DFT results

| Compound | Space group | System | expt. | Functional | Remark | Result |
|---|---|---|---|---|---|---|
| Hf$_2$ZrNbO$_8$ | C222 | - | - | r2SCAN | doubtful: it includes the strain energy of another functional's geometry | formation energy -3.49 eV/atom |
| ZrSiC$_2$ | P6$_3$mc | - | - | PBE | - | mean electron effective mass 0.23 m_e |
| Pb$_4$CdSnTe$_6$ | P$\bar{3}$m1 | - | - | MACE-MPA-0 (machine-learned potential) | - | lowest optical phonon at the zone centre (negative if imaginary) 22.60 cm⁻¹ |
| Al4As3Sb | Cm | - | - | PBEsol | - | hole mass (harmonic mean over directions) 0.208 m_e |
| BiAlSb$_2$Te$_6$ | R3m | +0.8% biaxial strain in the (0001) plane | - | r²SCAN+D3(BJ) | - | energy relative to the unstrained cell 0.942 meV/atom; mean in-plane stress, positive in tension 0.591 GPa |
| Cd$_2$CrP$_2$O$_9$ | Cc | - | - | PBE+U | - | net magnetic moment 0.14 μB/atom |
| Hf2Sn2TeS3Se4 | - | sheet, -2% biaxial strain in its plane | - | PBE | - | energy relative to the unstrained cell 5.815 meV/atom; mean in-plane stress, positive in tension -1.150 N/m |
| InGaAlSb$_3$ | P3m1 | +0.5% biaxial strain in the (0001) plane | - | PBE | - | strain normal to the (0001) plane -0.255 % |
| zinc blende magnesium selenide | F$\bar{4}$3m | - | - | PBEsol | - | volume 26.1 Å³/atom |
| WSeTe | R3m | - | - | r2SCAN | doubtful: it includes the strain energy of another functional's geometry | formation energy -0.29 eV/atom |
| LiAgH$_3$ | R3c | - | - | PET-MAD-S 1.6 (machine-learned potential) | - | volume 9.3 Å³/atom |
| AlB$_5$As$_6$ | P$\bar{6}$m2 | - | - | PBE+D3(BJ) | - | volume 19.0 Å³/atom |
| titanium dioxide (TiO$_2$) | R$\bar{3}$m | - | TiO2 (anatase, I41/amd): electron mass 1 m_e (smallest effective mass, slightly oxygen-deficient) | GLLB-SC | - | mean electron effective mass 1.16 m_e |
| Ti$_4$Ni$_4$GeSi$_3$ | Pm | at 8 GPa | - | PBEsol | - | lattice constant a 6.029 Å; lattice constant b 3.595 Å; lattice constant c 6.905 Å; density 6.470 g/cm³; mean distance to the nearest neighbour 2.355 Å; shortest distance from Ge to its first shell of neighbours 2.312 Å |
| CuPt-ordered InAlP2 | R3m | - | - | PBE | - | density 3.597 g/cm³; mean distance to the nearest neighbour 2.428 Å |
| PdSe2 | Pa-3 | - | PdSe2 (distorted pyrite-type orthorhombic, Pbca): density 6.77 g/cm³ | r2SCAN | - | lattice constant a 6.237 Å; density 7.236 g/cm³; mean distance to the nearest neighbour 2.468 Å; shortest distance from Pd to its first shell of neighbours 2.617 Å; longest distance from Pd to its first shell of neighbours 2.617 Å |